Calculated properties

We ran HSE06 ΔSCF on r2SCAN+rVV10 geometries on a C atom (bonded to O and 3 C; one of 2 alike) of gaseous bis(1-dimethylamino-2-methyl-2-propoxo)tin (Sn(dmamp)2) (free molecule) and found that its core-level C 1s binding energy (from the vacuum level, calibrated to one measured line) is 291.22 eV and its core-level C 1s binding-energy shift (relative to C bonded to 4 H in gaseous CH4) is 0.38 eV. We ran harmonic transition-state theory on RPBE//rev-vdW-DF2 on the reaction CH2CHCH2* → CH2CHCH* + H* on Al/Co-terminated CoAl(110) and found that its log10 of the forward rate constant in s⁻¹ (200 °C) is 6.8, its log10 of the forward rate constant in s⁻¹ (300 °C) is 7.9, its log10 of the forward rate constant in s⁻¹ (400 °C) is 8.6 and its log10 of the backward rate constant in s⁻¹ (300 °C, per site at unit coverages) is 7.0. We ran hybrid DFT (HSE06) on a C atom (bonded to 4 Si at 1.89 to 1.91 Å; 5.9 Å into the 4H-SiC from the interface at the C face (000-1) of 4H-SiC) in a stack of Al2O3/4H-SiC(0001) (remark: one small model of the interface) and found that its intrinsic-atomic-orbital (IAO) charge of C (ground state) is -1.06 e. We ran DFT (r2SCAN) on an O atom (bonded to 3 Ga; 2.56 Å from the defect) at an O vacancy holding two H (charge +2; as one H on metal and a hydroxyl; the missing O was bonded to 3 Ga; nearest metals Ga at 1.8 Å, Ga at 1.9 Å, Ga at 2.2 Å, Ga at 2.8 Å and Ga at 2.9 Å) in amorphous-phase Ga2O3 (remark: not checked against measurements; a learned potential made the glass; without the cell's charged background, about 0.2 eV higher per unit of positive charge; with the core hole its sign may differ) and found that its initial-state O 1s binding-energy shift (relative to its element's mean in the defect-free film) is 0.03 eV and its initial-state O 1s binding-energy shift (relative to the same atom without the defect) is 0.55 eV. We ran transition-state theory on rev-vdW-DF2//r2SCAN+rVV10 on the reaction O-H* + HfCl4 → O-HfCl3* + HCl at a full inhibitor layer of butylphosphonic acid (bound by BuPO3H2 + OH* → PC4H10O3* + H2O; 3.4 per nm²) on amorphous SiO2 with 4.1×10¹⁴ OH/cm² (1.45 nm² supercell, gas pressure 10 Pa) (remark: not checked against measurements; an unconfirmed saddle; one patch of a glass that a learned potential made; the separated products may be too high; the slab has a lower form; with estimated vibrations) and found that its log10 of the net rate per site in s⁻¹, ignoring competing reactions (150 °C) is -15.5, its log10 of the net rate per site in s⁻¹, ignoring competing reactions (250 °C) is -10.2 and its log10 of the net rate per site in s⁻¹, ignoring competing reactions (350 °C) is -7.2. We ran DFT (r2SCAN) on an In atom (bonded to 5 O and 1 H; to 6 O without the defect; 2.07 Å from the defect) at an O vacancy holding two H (charge +2; as one H on metal and a hydroxyl; the missing O was bonded to 3 In and 1 Zn; nearest metals Zn at 1.9 Å, In at 2.1 Å, In at 2.2 Å, In at 2.4 Å and In at 3.6 Å) in amorphous phase of In-Ga-Zn-O with 4:1:1 cation stoichiometry (remark: such values missed their lab check, which had only other elements; a learned potential made the glass) and found that its quadrupole coupling C_Q of ¹¹⁵In is 108 MHz and its field-gradient asymmetry η is 0.65. When gaseous Pd(CO)3 (name: tricarbonylpalladium) is calculated with r2SCAN-D4//ωB97X-D3(BJ) (remark: not checked against measurements), the vertical ionization energy is 9.33 eV, the adiabatic ionization energy is 8.60 eV, the vertical electron affinity is 0.98 eV, the adiabatic electron affinity is 1.22 eV and the anion vertical detachment energy is 1.24 eV. We ran r2SCAN-D4//ωB97X-D3(BJ) on gas-phase negative ion formation via e⁻ + SiF2(OH)2 → SiF(OH)2⁻ + F (remark: not checked against measurements) and found that its thermochemical threshold energy at 0 K is 5.45 eV. When diffusion of the W_{Ni}-V_{Ni} complex in MnP-type NiSi (Pnma) (path: the lowest for long-range travel along one line) is calculated with DFT (r2SCAN) (remark: a rival form or path lies close; not checked against measurements), the migration volume (positive if pressure raises the barrier) is -3.5 Å³, the slope of the migration barrier with tensile biaxial strain in the (001) plane is -205 meV/% and the slope of the migration barrier with tensile strain under uniaxial stress along [100] is 59 meV/%. We ran hybrid DFT (HSE06) on tetragonal (P42/nmc) ZrO2 with Ga on 12.5% of the cation sites and Ta on 12.5% of the cation sites (stress-free, one quasi-random Zr24Ga4Ta4O64 cell) (remark: not checked against measurements; the tetragonal cell is distorted, and is tetragonal only on average) and found that its calculated band gap (counting any defect levels) is 5.50 eV. When Ti(OiPr)4 adsorbed on fluorinated wurtzite ZnO(10-10), with 11.9 F per nm² (adsorbed as the whole molecule, 0.50 per square nanometre) is calculated with r2SCAN+rVV10 (remark: the surface is metastable, as it has a lower form; a bond of the surface opens), the shortest bond from adsorbate Ti to surface F is 2.15 Å, the shortest bond from adsorbate O to surface Zn is 1.91 Å, the largest change in Ti-O bond length on adsorption is 0.152 Å and the largest change in C-O bond length on adsorption is 0.041 Å. We ran PBE0-D3(BJ) on the gas-phase reaction WF5(SH) → WF5 + SH (remark: not checked against measurements) and found that its bond dissociation enthalpy at 298 K is 235.1 kJ/mol and its reaction entropy at 298 K and 1 bar is 165 J/(mol K). When the gas-phase dissociative ionization e⁻ + AlBr3(py) → AlBr2(py)⁺ + Br + 2 e⁻ (py: pyridine) is calculated with PBE0-D3(BJ)//ωB97X-D3(BJ) (remark: not checked against measurements), the thermochemical threshold energy at 0 K is 10.02 eV. When initially clean MgO(100) with 8.5 adsorbed HCl molecules per nm² (in-plane supercell area: 1.41 nm2) is calculated with HSE06//r2SCAN+rVV10 (remark: a rebuilt layer, which a real surface needn't reach), the shift of the vacuum level from the unmodified surface (against the potential deep in the slab) is 2.30 eV. When the gas-phase dissociative ionization e⁻ + GaCl2(SMe) → GaCl2 + SMe⁺ + 2 e⁻ is calculated with PBE0-D3(BJ)//ωB97X-D3(BJ) (remark: not checked against measurements), the thermochemical threshold energy at 0 K is 12.31 eV. When Ti(N(CH3)2)Cp adsorbed on Si/Ti-terminated C54-TiSi2(131) (axes a < b < c) is calculated with RPBE//rev-vdW-DF2 (remark: the same calculation in rev-vdW-DF2 missed its lab check), the formation energy (against Ti(s), CH4(g), NH3(g) and H2(g)) is 5.90 eV. When the aqueous cleavage of the Ge-Si bond of Ge(OSiH3)(SiH3)2-SiH3 (a cluster model of SiGe under its native oxide) by F⁻ (associative pathway, 3 additional explicit waters, etchant concentration 1 mol/L) is calculated with ωB97M-V/SMD//B3LYP-D4 (remark: this method missed its lab check), the electronic energy of the reactant complex relative to the separated reactants is -51.5 kJ/mol, the electronic energy of the first intermediate relative to the separated reactants (adduct) is -43.5 kJ/mol, the electronic energy of the second transition state relative to the separated reactants (Ge-O forms and Ge-Si breaks) is 74.2 kJ/mol, the electronic energy of the second intermediate relative to the separated reactants (with the bond broken and a new group on the center) is 69.7 kJ/mol, the electronic energy of the third transition state relative to the separated reactants (H transfer) is 87.7 kJ/mol and the electronic energy of the product complex relative to the separated reactants is -51.4 kJ/mol. When the decomposition of surface-bound SiBr(CH3)3 to surface-bound Si(CH3)3 and bromine adatom on Mo(110) is calculated with harmonic transition-state theory on r2SCAN+rVV10//rev-vdW-DF2 (remark: the same calculation in rev-vdW-DF2 missed its lab check on barriers), the log10 of the forward rate constant in s⁻¹ (200 °C) is 9.5, the log10 of the forward rate constant in s⁻¹ (300 °C) is 10.0, the log10 of the forward rate constant in s⁻¹ (400 °C) is 10.3, the log10 of the backward rate constant in s⁻¹ (300 °C, per site at unit coverages) is -5.8 and the log10 of the reaction probability per collision from the gas (300 °C) is 0.0. When tetragonal (P42/nmc) ZrO2 (clamped to the polar phase's (101) plane at -1% biaxial strain, in its own lowest orientation) is calculated with r2SCAN+rVV10, the mean Born effective charge of Zr is 5.46 e and the mean Born effective charge of O is -2.73 e. We ran r2SCAN+rVV10 on (Zn, W)-codoped w-GaN with Zn on 25% and W on 8.33% of cation sites (0 GPa, Ga32Zn12W4N48 quasirandom supercell, single configuration) (remark: the same calculation in HSE06 missed its lab check) and found that its calculated band gap (counting any defect levels) is 0.40 eV. We ran DFT (r2SCAN) on lead-site zinc (Zn_{Pb}) in Pb2ZrTiO6 (R3m) (Wyckoff 3a site, 9-fold coordinated by O, mean neighbour distance 2.77 Å) (remark: this charge state isn't settled) and found that its Bader charge of the Zn atom (defect charge +2) is 1.35 e, its Bader charge of the Zn atom (defect charge 0) is 1.30 e and its Bader charge of the Zn atom (defect charge -2) is 0.15 e. We ran RPBE//rev-vdW-DF2 on NH3(a) → NH2(a) + H(a) on the Si-terminated (10-12) face of TaSi2 and found that its activation barrier from the adsorbed reactant is 1.12 eV and its energy of the transition state relative to the gas-phase reactant is 0.67 eV. We ran B2GP-PLYP-D3(BJ)//ωB97X-D3(BJ) on the gas-phase dissociative electron attachment e⁻ + InHMeCl → InHCl⁻ + CH3 (remark: not checked against measurements) and found that its thermochemical threshold energy at 0 K is 0.46 eV. When nitrogen-site antimony (Sb_{N}) in beta-Si3N4 (charge +1, spin 1/2, on the N site with 3 Si at a mean 1.74 Å, about Cs symmetry, nucleus: Si with 3 N at 1.72 to 1.77 Å and 1 Sb at 2.41 Å, 2.41 Å from the atom with the most spin, mean of 2 alike) is calculated with PBEsol on HSE06 geometries (remark: this charge is never the stable one), the net spin on the atom (in its Voronoi cell) is 0.021 electrons.